| Crystal | Space group | lab value | Functional | Result |
|---|---|---|---|---|
| Mg2Ni3Bi | P-3m1 | - | DFT-r2SCAN | density 8.04 g/cm³; energy above competing phases 179 meV/atom; cohesive energy 3.28 eV/atom; states at Fermi level 0.54 per eV per atom |
| Sr2Fe3As4 | Ibam, #72 | - | DFT-r2SCAN | density 5.56 g/cm³; energy above competing phases 38 meV/atom; cohesive energy 3.88 eV/atom; states at Fermi level 0.21 per eV per atom |
| Ta3Mn3B2C | P-62m, #189 | - | DFT-PBE | density 12.53 g/cm³; cohesive energy 6.79 eV/atom; states at Fermi level 0.34 per eV per atom |
| TlCdO2Cl | Pmmn, #59 | - | rev-vdW-DF2 | density 6.61 g/cm³; energy above competing phases 99 meV/atom |
| NaCr2O3 | R-3m, #166 | - | DFT-r2SCAN | density 4.61 g/cm³; energy above competing phases 38 meV/atom; cohesive energy 4.93 eV/atom; states at Fermi level 0.03 per eV per atom |
| CsAuF4 | I4/mcm, #140 | - | DFT-r2SCAN | density 5.20 g/cm³; energy above competing phases 13 meV/atom; cohesive energy 3.22 eV/atom |
| Mg2FeRuO6 | R3, #146 | - | r²SCAN+U | density 4.82 g/cm³; energy above competing phases 15 meV/atom |
| BaPtC2 | P4/mmm, #123 | - | DFT-r2SCAN | density 6.56 g/cm³; energy above competing phases 107 meV/atom; cohesive energy 6.08 eV/atom |
| Li3NbO4 | Pmn21, #31 | - | DFT-r2SCAN | density 3.31 g/cm³; energy above competing phases 21 meV/atom; cohesive energy 5.42 eV/atom |
| CuBr2 | P21/c | CuBr2 (C2/m): cohesive energy 169 kcal/mol (298 K); CuBr2 (monoclinic, C2/m): density 4.77 g/cm³ (298 K) | r²SCAN+rVV10 | density 5.14 g/cm³; cohesive energy 2.76 eV/atom |
| GdPdSn | Pnma, #62 | - | DFT-PBE | density 9.25 g/cm³; energy above competing phases 13 meV/atom; cohesive energy 4.43 eV/atom; states at Fermi level 0.61 per eV per atom |
| cubic perovskite RbBeF3 | - | - | DFT-r2SCAN | density 4.56 g/cm³; energy above competing phases 415 meV/atom; cohesive energy 4.40 eV/atom |
| Tm6C2O5 | R-3m, #166 | - | DFT-r2SCAN | density 10.33 g/cm³; energy above competing phases 42 meV/atom |
| Ni2O3 | Fddd, #70 | Ni2O3 (phase not stated): density 4.83 g/cm³ | r²SCAN+U | density 5.68 g/cm³ |
| CsIO4 | I41/a, #88 | CsIO4 (Pnma): density 4.259 g/cm³ (288 K) | DFT-r2SCAN | density 4.13 g/cm³; energy above competing phases 104 meV/atom; cohesive energy 2.97 eV/atom |
| K8Ni2Mo3O16 | P1, #1 | - | r²SCAN+U | density 2.93 g/cm³; energy above competing phases 42 meV/atom |